Computed values

We ran PBEsol on cubic Ag₂SnBr₆ [Fm3̄m] (remark: without LO-TO splitting) and found that its highest zone-center phonon is 231 cm⁻¹.
We ran MACE-MPA-0 (machine-learned potential) on monoclinic NbVNi₆ [C2/m] (remark: without LO-TO splitting) and found that its highest zone-center phonon is 248 cm⁻¹.
We ran MACE-MPA-0 (machine-learned potential) on Li6O2ClBr [P4/mmm] (+2% biaxial strain in the (001) plane) (remark: without LO-TO splitting) and found that its highest zone-center phonon is 572 cm⁻¹.
When GaAl2P3 [P3m1] is calculated with r²SCAN (remark: without LO-TO splitting), the highest zone-center phonon is 451 cm⁻¹.
When tetragonal ordered Ge₀.₅Sn₀.₅O [P4mm] (2 GPa) is calculated with PBE+D3 (remark: without LO-TO splitting), the highest zone-center phonon is 472 cm⁻¹.
We ran PET-OMat-S (machine-learned potential) on hexagonal In₂Mn₂N₃Cl₃ [P6̄m2] (remark: without LO-TO splitting) and found that its highest zone-center phonon is 510 cm⁻¹.
When Li3LaPSb [P3m1] is calculated with SevenNet-0 (machine-learned potential) (remark: without LO-TO splitting), the highest zone-center phonon is 361 cm⁻¹.
We ran MACE-MPA-0+D3(BJ) (machine-learned potential) on orthorhombic Sb₂GeO₅ [Cmc2₁] (remark: without LO-TO splitting) and found that its highest zone-center phonon is 801 cm⁻¹.